Relaxed structures from a DFT study of Ca on Y's site in Y2O3 (Ia-3)

They can include metastable forms and reference structures, such as a clean host or a free molecule. Learned potentials proposed many of the starting structures, and made any amorphous part.

A periodic cell (CaO96Y63, net moment 1 μB), relaxed in HSE06:
160
Lattice="0 -10.6089 -10.6089 -10.6089 10.6089 0 10.6089 0 -10.6089" pbc="T T T"
O 6.787 -6.683 -20.183
O 9.557 -9.117 -19.832
O 1.361 -1.041 -19.729
Y 7.599 -5.315 -18.553
Y -2.307 0.001 -18.56
Y 5.292 -2.644 -18.226
Y 0.008 2.645 -18.216
O 9.23 -6.351 -17.407
O 3.922 -4.264 -17.402
O 1.384 1.043 -17.402
O 6.345 -6.793 -17.302
O 1.042 -3.812 -17.294
O -1.051 -1.496 -17.295
O 6.797 -3.931 -16.956
O -1.483 1.38 -16.954
O 3.822 -1.385 -16.935
Y 7.96 -7.593 -15.929
Y 5.301 -5.301 -15.912
Y 10.606 -5.308 -15.912
Y 2.657 -3.003 -15.912
Y -2.645 -2.302 -15.908
Y 0.019 -0.005 -15.927
Y 5.305 -0.003 -15.912
Y 2.658 2.297 -15.916
O 3.811 -6.683 -14.87
O -1.487 -3.918 -14.864
O 9.118 -3.928 -14.87
O 1.494 -1.385 -14.864
O -3.823 1.397 -14.925
O 4.261 -3.817 -14.53
O -4.242 -1.472 -14.469
O 6.352 -1.492 -14.528
O 1.048 1.486 -14.532
O -1.043 3.81 -14.535
O 3.921 -9.561 -14.423
O 6.686 -6.348 -14.43
O 1.38 -4.261 -14.421
O -1.365 -1.034 -14.445
O 3.926 1.044 -14.414
Y 5.306 -7.952 -13.605
Y 0.007 -2.65 -13.609
Y -2.296 -5.3 -13.269
Y 3.001 -5.307 -13.26
Y 2.306 -0.001 -13.26
Y 7.607 -0.002 -13.26
Y -2.952 0.104 -13.347
Y -2.306 5.301 -13.257
Y -5.4 -2.682 -12.966
Y 0 -7.962 -12.914
Y 5.304 -2.653 -12.912
Y 0.007 2.656 -12.912
O -6.707 -1.115 -12.159
O 1.379 -6.354 -12.104
O 6.684 -4.258 -12.099
O -3.92 -4.166 -12.105
O 3.923 -1.046 -12.093
O -1.355 1.046 -12.11
O 1.381 4.255 -12.095
O 4.264 -6.798 -11.988
O -1.021 -3.839 -11.984
O 1.045 -1.494 -11.987
O -4.187 1.508 -12.047
O 6.345 1.487 -11.984
O 4.264 3.812 -11.987
O -1.047 6.792 -11.989
O 1.488 -9.23 -11.658
O -1.497 -6.681 -11.652
O 3.81 -3.923 -11.655
O -3.63 -1.378 -11.7
O -1.485 3.923 -11.655
O 6.791 -1.38 -11.649
O 1.496 1.378 -11.649
Y 2.659 -7.618 -10.598
Y 0.026 -5.327 -10.612
Y -2.589 -3.087 -10.561
Y -7.954 -2.301 -10.607
Y 2.652 -2.307 -10.608
Y 0 0.003 -10.614
Y 5.303 -0.003 -10.607
Y 10.607 0 -10.607
Ca -5.38 0.056 -10.6
Y -2.669 2.298 -10.604
Y 7.955 2.302 -10.608
Y 2.651 2.999 -10.604
Y -5.306 5.305 -10.605
Y -0.007 5.303 -10.606
Y 5.292 5.308 -10.604
Y -2.655 7.608 -10.608
O 1.492 -3.926 -9.561
O -1.526 -1.389 -9.589
O 3.811 1.382 -9.559
O -3.814 3.939 -9.568
O 1.483 6.682 -9.566
O -1.501 9.231 -9.561
O -6.853 1.42 -9.5
O 1.048 -6.798 -9.225
O -4.246 -3.83 -9.226
O -6.406 -1.541 -9.202
O 4.254 -1.489 -9.221
O -1.028 1.478 -9.231
O 1.047 3.814 -9.227
O -4.262 6.803 -9.222
O -1.362 -4.281 -9.105
O 1.37 -1.048 -9.115
O 6.68 1.043 -9.112
O -3.899 1.096 -9.087
O -6.684 4.282 -9.121
O 3.926 4.269 -9.124
O -1.385 6.348 -9.12
Y 0.007 -2.652 -8.295
Y -5.309 2.638 -8.306
Y 5.301 2.651 -8.308
Y -0.003 7.958 -8.31
Y 2.308 -5.309 -7.958
Y -7.603 -0.01 -7.966
Y -2.325 0.015 -7.963
Y 2.994 0.001 -7.956
Y -3.005 5.305 -7.958
Y 2.3 5.311 -7.958
Y -0.003 2.65 -7.611
Y -5.306 7.956 -7.602
O -3.925 -1.048 -6.791
O 1.379 1.045 -6.794
O -1.382 4.262 -6.794
O -6.689 6.352 -6.789
O -3.929 9.563 -6.769
O 1.038 -3.813 -6.688
O -1.045 -1.491 -6.693
O -6.339 1.486 -6.665
O 4.257 1.486 -6.684
O -4.262 3.821 -6.677
O 3.808 -1.381 -6.343
O -1.495 1.385 -6.348
O -9.116 3.924 -6.346
O 1.487 3.926 -6.349
O -3.82 6.689 -6.337
Y -2.656 -2.306 -5.308
Y -0.008 0.001 -5.307
Y 5.285 0.007 -5.305
Y 2.645 2.307 -5.3
Y -2.653 3.002 -5.305
Y -5.307 5.291 -5.316
Y 0.003 5.306 -5.308
Y -7.977 7.609 -5.313
O 1.482 -1.383 -4.266
O -3.811 1.386 -4.253
O -6.795 3.921 -4.259
O 1.036 1.492 -3.929
O -1.05 3.824 -3.921
O -6.365 6.793 -3.932
O -1.384 -1.044 -3.817
O -3.929 4.275 -3.8
O -9.232 6.345 -3.818
Y -0.007 -2.651 -2.999
Y -5.303 2.647 -2.997
Y -7.628 5.28 -2.654
Y 2.302 -0.01 -2.649
O -1.386 1.049 -1.49
O -9.585 9.126 -1.383
O -6.809 6.656 -1.056

A periodic cell (CaO96Y63, charge +1, net moment 2 μB), relaxed in HSE06:
160
Lattice="0 -10.6089 -10.6089 -10.6089 10.6089 0 10.6089 0 -10.6089" pbc="T T T"
O 6.786 -6.682 -20.182
O 9.557 -9.121 -19.833
O 1.364 -1.046 -19.725
Y 7.598 -5.314 -18.555
Y -2.31 0 -18.56
Y 5.289 -2.641 -18.24
Y 0.003 2.646 -18.219
O 9.229 -6.348 -17.408
O 3.921 -4.259 -17.411
O 1.383 1.047 -17.403
O 6.345 -6.788 -17.302
O 1.042 -3.815 -17.294
O -1.05 -1.497 -17.294
O 6.793 -3.914 -16.96
O -1.486 1.379 -16.953
O 3.828 -1.379 -16.946
Y 7.96 -7.593 -15.933
Y 0.002 -5.3 -15.911
Y 5.3 -5.296 -15.919
Y 2.657 -2.999 -15.916
Y -2.643 -2.304 -15.91
Y 0.018 -0.007 -15.933
Y 2.648 2.304 -15.907
O 3.815 -6.683 -14.872
O -1.486 -3.918 -14.862
O 9.114 -3.92 -14.876
O 1.496 -1.384 -14.864
O -3.824 1.399 -14.913
O 4.259 -3.817 -14.533
O -4.239 -1.471 -14.464
O 6.352 -1.493 -14.544
O 1.051 1.486 -14.535
O -1.042 3.819 -14.538
O 3.925 -9.559 -14.418
O 6.686 -6.344 -14.432
O 1.381 -4.26 -14.423
O -1.365 -1.032 -14.443
O 3.926 1.043 -14.416
Y 5.304 -7.947 -13.612
Y 0.006 -2.651 -13.611
Y -2.948 0.096 -13.356
Y -2.296 -5.298 -13.264
Y 2.999 -5.306 -13.267
Y 2.31 -0.004 -13.263
Y 7.609 -0.001 -13.258
Y -2.308 5.317 -13.28
Y -5.398 -2.687 -12.966
Y -0.004 -7.961 -12.912
Y 5.304 -2.653 -12.917
Y 0.032 2.662 -12.938
O -6.711 -1.113 -12.164
O 1.38 -6.354 -12.104
O 6.683 -4.268 -12.1
O -3.92 -4.16 -12.103
O 3.922 -1.052 -12.097
O -1.346 1.066 -12.126
O 1.38 4.256 -12.097
O 4.263 -6.804 -11.988
O -1.023 -3.834 -11.982
O 1.035 -1.484 -11.985
O -4.178 1.512 -12.015
O 6.346 1.483 -11.985
O 4.261 3.813 -11.986
O -1.049 6.789 -11.991
O -1.496 -6.68 -11.651
O 3.817 -3.929 -11.652
O -3.641 -1.361 -11.689
O 6.791 -1.387 -11.656
O -1.491 3.93 -11.669
O 1.492 -9.232 -11.649
O 1.491 1.378 -11.649
Ca -5.446 0.055 -10.673
Y -2.613 2.36 -10.699
Y 2.643 -7.611 -10.607
Y 0.02 -5.326 -10.615
Y 5.296 -5.303 -10.624
Y -2.591 -3.082 -10.56
Y -7.959 -2.305 -10.606
Y 2.655 -2.304 -10.611
Y 0.003 -0.001 -10.628
Y 5.306 -0.004 -10.608
Y 10.603 -0.004 -10.604
Y 7.954 2.302 -10.607
Y 2.654 2.996 -10.603
Y 0.008 5.317 -10.607
Y 5.291 5.306 -10.603
Y -2.655 7.604 -10.608
O 1.489 -3.918 -9.564
O -1.513 -1.387 -9.58
O 3.812 1.379 -9.561
O 1.483 6.678 -9.566
O -1.503 9.223 -9.559
O -6.832 1.44 -9.491
O -3.833 3.844 -9.541
O 1.046 -6.793 -9.225
O -4.248 -3.827 -9.228
O -6.393 -1.514 -9.219
O 4.255 -1.497 -9.224
O -1.136 1.49 -9.231
O 1.031 3.801 -9.232
O -4.26 6.766 -9.225
O -1.363 -4.277 -9.106
O 1.364 -1.035 -9.123
O 6.679 1.042 -9.113
O -6.701 4.311 -9.123
O 3.921 4.266 -9.124
O -1.386 6.334 -9.121
O -3.958 1.06 -8.948
Y 0.021 -2.664 -8.306
Y 5.302 2.65 -8.308
Y -0.006 7.956 -8.306
Y -5.411 2.735 -8.249
Y 2.291 -5.294 -7.952
Y -7.609 -0.008 -7.964
Y 2.997 0.001 -7.957
Y 2.3 5.308 -7.955
Y -2.224 -0.039 -7.894
Y -3.001 5.298 -7.946
Y -0.005 2.661 -7.602
Y -5.307 7.95 -7.606
O -3.919 -1.012 -6.835
O 1.375 1.046 -6.8
O -1.388 4.256 -6.786
O -6.689 6.347 -6.784
O -3.931 9.557 -6.769
O 1.039 -3.808 -6.688
O -1.027 -1.498 -6.679
O -6.353 1.499 -6.66
O 4.258 1.484 -6.682
O -4.275 3.834 -6.663
O 1.48 3.921 -6.352
O 3.811 -1.384 -6.345
O -1.472 1.379 -6.328
O -9.118 3.928 -6.346
O -3.812 6.685 -6.342
Y -0.003 -5.306 -5.308
Y -2.654 -2.312 -5.297
Y -5.308 0.007 -5.3
Y 0.016 0.006 -5.28
Y 5.285 0.004 -5.307
Y 2.651 2.308 -5.303
Y -2.654 3.002 -5.291
Y -5.304 5.305 -5.297
Y -7.974 7.611 -5.311
O 1.489 -1.382 -4.258
O -3.812 1.385 -4.255
O -6.795 3.925 -4.256
O 1.045 1.495 -3.924
O -1.051 3.823 -3.918
O -6.366 6.798 -3.927
O -1.381 -1.047 -3.815
O -3.927 4.273 -3.794
O -9.235 6.346 -3.818
Y -0.001 -2.65 -2.994
Y -5.305 2.648 -2.993
Y -7.629 5.283 -2.653
Y 2.3 -0.006 -2.648
O -1.384 1.047 -1.49
O -9.582 9.123 -1.378
O -6.81 6.659 -1.054

A periodic cell (CaO96Y63, net moment 1 μB), relaxed in HSE06:
160
Lattice="0 -10.6089 -10.6089 -10.6089 10.6089 0 10.6089 0 -10.6089" pbc="T T T"
O 6.798 -6.689 -20.171
O 9.563 -9.117 -19.839
O 1.366 -1.04 -19.729
Y 7.611 -5.299 -18.57
Y -2.303 0 -18.569
Y 5.29 -2.645 -18.239
Y 0.005 2.65 -18.22
O 9.233 -6.347 -17.406
O 3.92 -4.26 -17.409
O 1.382 1.047 -17.4
O 6.35 -6.79 -17.298
O 1.043 -3.814 -17.297
O -1.042 -1.488 -17.299
O 6.796 -3.915 -16.959
O -1.487 1.381 -16.961
O 3.827 -1.376 -16.942
Y 7.956 -7.608 -15.921
Y -0.001 -5.3 -15.912
Y 5.304 -5.3 -15.922
Y 2.655 -2.997 -15.917
Y -2.652 -2.298 -15.917
Y 0.002 -0.002 -15.921
Y 2.649 2.304 -15.908
O 3.813 -6.679 -14.878
O -1.492 -3.923 -14.872
O 9.119 -3.92 -14.876
O 1.491 -1.381 -14.868
O -3.82 1.384 -14.891
O -4.263 -1.488 -14.553
O 4.26 -3.813 -14.536
O 6.354 -1.493 -14.545
O 1.05 1.488 -14.533
O -1.039 3.819 -14.538
O 3.927 -9.559 -14.426
O 6.689 -6.341 -14.433
O 1.379 -4.259 -14.427
O -1.377 -1.042 -14.431
O 3.927 1.042 -14.418
Y 5.315 -7.958 -13.613
Y -0.006 -2.65 -13.614
Y -2.301 -5.304 -13.257
Y 2.999 -5.307 -13.269
Y -3.003 0 -13.259
Y 2.306 -0.003 -13.264
Y 7.612 0.001 -13.262
Y -2.304 5.315 -13.283
Y 0.003 -7.957 -12.913
Y 5.304 -2.651 -12.92
Y -5.293 -2.642 -12.909
Y 0.025 2.656 -12.933
O -6.724 -1.108 -12.159
O 1.379 -6.346 -12.104
O -3.919 -4.281 -12.092
O 6.686 -4.265 -12.106
O 3.923 -1.049 -12.103
O -1.351 1.057 -12.115
O 1.384 4.26 -12.1
O 4.257 -6.794 -11.993
O -1.039 -3.815 -11.992
O 1.036 -1.483 -11.988
O 6.351 1.485 -11.991
O -4.189 1.552 -12.012
O 4.261 3.806 -11.988
O -1.047 6.79 -11.995
O 1.495 -9.228 -11.65
O -1.486 -6.687 -11.653
O 3.819 -3.924 -11.657
O -3.762 -1.406 -11.711
O 6.794 -1.386 -11.66
O 1.493 1.379 -11.65
O -1.488 3.933 -11.67
Ca -5.36 -0.008 -10.685
Y -2.622 2.358 -10.705
Y 2.648 -7.611 -10.608
Y -5.301 -5.305 -10.61
Y -0.003 -5.305 -10.613
Y 5.298 -5.302 -10.63
Y -2.66 -2.99 -10.623
Y -7.942 -2.302 -10.615
Y 2.654 -2.3 -10.613
Y -0.003 -0.004 -10.622
Y 5.308 -0.001 -10.611
Y 7.959 2.304 -10.61
Y 2.658 2.999 -10.608
Y 0.014 5.317 -10.612
Y -2.651 7.604 -10.612
O 1.489 -3.914 -9.569
O -1.474 -1.382 -9.551
O 3.818 1.377 -9.57
O 1.485 6.679 -9.568
O -1.498 9.224 -9.568
O -6.812 1.439 -9.493
O -3.832 3.861 -9.547
O 1.044 -6.787 -9.228
O -4.255 -3.817 -9.231
O -6.399 -1.521 -9.205
O 4.262 -1.496 -9.234
O -1.138 1.497 -9.226
O 1.03 3.802 -9.234
O -4.258 6.771 -9.235
O -1.372 -4.261 -9.118
O 1.379 -1.034 -9.127
O 6.685 1.042 -9.123
O -6.701 4.317 -9.129
O 3.919 4.254 -9.116
O -1.383 6.338 -9.125
O -3.926 1.092 -8.934
Y 0.012 -2.664 -8.315
Y -5.407 2.739 -8.257
Y 5.307 2.652 -8.307
Y 0 7.96 -8.31
Y 2.29 -5.288 -7.954
Y -7.601 -0.004 -7.975
Y 3.003 0.001 -7.959
Y -3.001 5.3 -7.951
Y 2.303 5.306 -7.959
Y -2.217 -0.047 -7.894
Y -0.004 2.661 -7.601
Y -5.304 7.952 -7.612
O -3.915 -1.018 -6.832
O 1.377 1.044 -6.803
O -1.386 4.256 -6.792
O -6.684 6.346 -6.789
O -3.925 9.562 -6.807
O 1.047 -3.81 -6.684
O -1.023 -1.503 -6.667
O -6.349 1.502 -6.661
O 4.257 1.491 -6.691
O -4.27 3.837 -6.67
O 3.813 -1.384 -6.357
O 1.481 3.922 -6.355
O -3.808 6.687 -6.356
O -1.464 1.376 -6.327
O -9.114 3.927 -6.349
Y 0.004 -5.304 -5.309
Y -2.651 -2.313 -5.298
Y -5.307 0.006 -5.305
Y 0.023 0.004 -5.279
Y 5.306 0 -5.307
Y 2.658 2.306 -5.306
Y -2.654 3.002 -5.298
Y -5.299 5.319 -5.287
Y -7.949 7.609 -5.298
O 1.495 -1.383 -4.257
O -3.81 1.38 -4.261
O -6.79 3.925 -4.258
O 1.05 1.496 -3.926
O -1.043 3.814 -3.926
O -6.347 6.794 -3.921
O -1.378 -1.047 -3.813
O -3.919 4.257 -3.811
O -9.228 6.347 -3.813
Y 0.006 -2.65 -2.997
Y -5.303 2.652 -2.999
Y 2.314 -0.01 -2.646
Y -7.6 5.308 -2.648
O -1.381 1.047 -1.495
O -9.586 9.123 -1.38
O -6.79 6.666 -1.036
Y 0.001 -0.003 -0.002

A periodic cell (CaO96Y63, charge -1), relaxed in HSE06:
160
Lattice="0 -10.6089 -10.6089 -10.6089 10.6089 0 10.6089 0 -10.6089" pbc="T T T"
O 6.798 -6.69 -20.171
O 9.562 -9.114 -19.838
O 1.36 -1.035 -19.732
Y 7.611 -5.3 -18.568
Y -2.302 0.001 -18.568
Y 5.292 -2.646 -18.227
Y 0.007 2.65 -18.217
O 9.233 -6.349 -17.404
O 3.921 -4.264 -17.4
O 1.38 1.044 -17.397
O 6.349 -6.794 -17.297
O 1.042 -3.81 -17.297
O -1.045 -1.487 -17.299
O 6.8 -3.93 -16.955
O -1.487 1.382 -16.961
O 3.822 -1.383 -16.931
Y 5.305 -10.606 -15.912
Y 7.956 -7.608 -15.916
Y 5.305 -5.304 -15.915
Y 2.655 -3.001 -15.913
Y -2.655 -2.296 -15.914
Y 0.001 0 -15.915
Y 2.657 2.297 -15.916
O 3.811 -6.679 -14.874
O -1.493 -3.923 -14.873
O 9.121 -3.927 -14.87
O 1.489 -1.382 -14.868
O -3.82 1.383 -14.899
O -4.267 -1.487 -14.556
O 4.261 -3.814 -14.532
O 6.354 -1.492 -14.529
O 1.047 1.488 -14.53
O -1.041 3.811 -14.533
O 3.923 -9.56 -14.428
O 6.689 -6.344 -14.429
O 1.378 -4.26 -14.426
O -1.378 -1.043 -14.432
O 3.926 1.042 -14.416
Y 5.318 -7.963 -13.602
Y -0.005 -2.649 -13.612
Y -2.303 -5.306 -13.261
Y 3 -5.309 -13.261
Y 2.303 -0.001 -13.261
Y 7.609 0 -13.263
Y -2.302 5.298 -13.26
Y -3.006 0.006 -13.246
Y 0.005 -7.958 -12.916
Y 5.305 -2.653 -12.914
Y -5.298 -2.635 -12.908
Y 0 2.648 -12.907
O -6.725 -1.11 -12.156
O 1.375 -6.345 -12.105
O -3.92 -4.288 -12.093
O 6.686 -4.257 -12.105
O 3.926 -1.043 -12.099
O -1.358 1.036 -12.098
O 1.385 4.259 -12.097
O 4.256 -6.79 -11.992
O -1.039 -3.819 -11.994
O 1.049 -1.494 -11.991
O -4.193 1.546 -12.032
O 6.348 1.489 -11.99
O 4.263 3.806 -11.989
O -1.046 6.792 -11.992
O 1.487 -9.227 -11.659
O -1.489 -6.687 -11.654
O 3.812 -3.919 -11.659
O -3.757 -1.421 -11.721
O 6.794 -1.379 -11.653
O 1.5 1.379 -11.652
O -1.482 3.926 -11.654
Y 2.66 -7.616 -10.597
Y -5.301 -5.302 -10.61
Y 0.001 -5.304 -10.61
Y 5.302 -5.307 -10.611
Y -2.658 -2.992 -10.623
Y -7.939 -2.297 -10.616
Y 2.652 -2.304 -10.61
Ca -5.303 0 -10.61
Y -0.001 0 -10.607
Y 5.305 0 -10.61
Y -2.668 2.298 -10.604
Y 7.958 2.304 -10.611
Y 2.654 3.002 -10.609
Y 0.001 5.305 -10.61
Y -2.653 7.607 -10.611
O 1.491 -3.922 -9.566
O -1.486 -1.381 -9.561
O 3.816 1.38 -9.567
O -3.816 3.946 -9.575
O 1.484 6.684 -9.567
O -1.498 9.23 -9.568
O -6.849 1.422 -9.5
O 1.041 -6.79 -9.226
O -4.255 -3.818 -9.228
O -6.414 -1.546 -9.188
O 4.262 -1.488 -9.23
O -1.015 1.484 -9.227
O 1.047 3.817 -9.228
O -4.262 6.804 -9.231
O -1.374 -4.263 -9.116
O 1.386 -1.048 -9.117
O 6.685 1.044 -9.121
O -3.882 1.111 -9.064
O -6.687 4.289 -9.127
O 3.924 4.257 -9.115
O -1.384 6.35 -9.123
Y -0.004 -2.651 -8.305
Y -5.309 2.636 -8.313
Y 5.306 2.653 -8.306
Y 0.002 7.961 -8.314
Y 2.304 -5.303 -7.96
Y -7.601 -0.005 -7.975
Y -2.311 0.013 -7.964
Y 3.001 0 -7.957
Y -3.007 5.304 -7.962
Y 2.303 5.311 -7.961
Y 0.002 2.651 -7.609
Y -5.305 7.958 -7.608
O -3.922 -1.049 -6.792
O 1.384 1.044 -6.796
O -1.381 4.263 -6.8
O -6.686 6.351 -6.793
O -3.925 9.567 -6.805
O 1.045 -3.815 -6.683
O -1.04 -1.494 -6.68
O -6.339 1.488 -6.665
O 4.257 1.493 -6.691
O -4.26 3.822 -6.685
O 3.811 -1.381 -6.353
O 1.49 3.928 -6.35
O -3.816 6.689 -6.351
O -1.484 1.384 -6.345
O -9.114 3.923 -6.347
Y -2.653 -2.305 -5.31
Y -5.304 -0.003 -5.308
Y 0.001 0 -5.306
Y 2.654 2.306 -5.302
Y -2.654 3.002 -5.312
Y -10.606 5.302 -5.304
Y -5.304 5.305 -5.306
Y -0.001 5.307 -5.308
Y -7.953 7.607 -5.3
O 1.486 -1.384 -4.266
O -3.809 1.381 -4.258
O -6.791 3.921 -4.26
O 1.041 1.495 -3.931
O -1.044 3.816 -3.929
O -6.347 6.788 -3.926
O -1.382 -1.044 -3.816
O -3.922 4.258 -3.818
O -9.226 6.346 -3.812
Y -0.001 -2.65 -3.002
Y -5.303 2.651 -3.003
Y 2.313 -0.013 -2.647
Y -7.6 5.306 -2.649
O -1.385 1.049 -1.494
O -9.592 9.126 -1.384
O -6.791 6.664 -1.037
Y 0.003 0.001 -0.004
